Computed values

Crystal & Case & Method & Remark & Result \\
\hline
a shorted capacitor of polar (Pca21) Hf0.5Zr0.5O2 (001) between N-ended TiN(111) electrodes & 8 cation planes thick, ordered alloy, rock-salt TiN strained to fit the film, abrupt single-domain model, polarization counted from cubic fluorite, with 1 O removed for each outermost cation at its top interface, polarized toward the top interface & r²SCAN+rVV10 & the same calculation in HSE06 missed its lab check; an electrode reconstructed & electron barrier (interface that the polarization points away from) 1.45 eV; electron barrier (interface that the polarization points toward) 0.56 eV; hole barrier (interface that the polarization points away from) 3.11 eV; hole barrier (interface that the polarization points toward) 4.00 eV \\
a shorted capacitor of polar (Pca21) Hf0.5Zr0.5O2 (001) between Mo(110) electrodes & 8 cation planes thick, ordered alloy, bcc Mo strained to fit the film, single domain, polarization counted from cubic fluorite, with In in place of all the outermost cations and 1/2 O removed for each outermost cation at its top interface, polarized toward the top interface & LDA on r²SCAN+rVV10 geometries & the same calculation in HSE06 missed its lab check; an interface reacted & electron barrier (interface that the polarization points away from) 1.40 eV; electron barrier (interface that the polarization points toward) 1.97 eV; hole barrier (interface that the polarization points away from) 2.60 eV; hole barrier (interface that the polarization points toward) 2.03 eV \\
a shorted capacitor of polar (Pca21) Hf0.5Zr0.5O2 (001) between Si-ended CoSi2(001) electrodes & 8 cation planes thick, ordered alloy, fluorite-type CoSi2 strained to fit the film, abrupt single-domain model, polarization counted from cubic fluorite, with 1/2 O removed and 1/2 F added for each outermost cation at its top interface, polarized away from the top interface & PBEsol on r²SCAN+rVV10 geometries & the same calculation in HSE06 missed its lab check; the electrode is strained by up to 5.1% & electron barrier (interface that the polarization points away from) 0.96 eV; electron barrier (interface that the polarization points toward) 1.28 eV; hole barrier (interface that the polarization points away from) 3.07 eV; hole barrier (interface that the polarization points toward) 2.75 eV \\
shorted MIM capacitor with Ru(0001) electrodes and a tetragonal (P42/nmc) Hf$_{0.5}$Zr$_{0.5}$O$_2$(100) dielectric & 8 cation planes thick, ordered alloy, clamped to the polar phase's lattice, pseudocubic indices, fourfold axis in the plane along the polar phase's long axis, hcp Ru strained to fit the film, abrupt single-domain model & PBEsol on r²SCAN+rVV10 geometries & the same calculation in HSE06 missed its lab check; the electrode is strained by up to 5.9% & electron barrier (mean of both interfaces) 1.59 eV; hole barrier (mean of both interfaces) 2.66 eV \\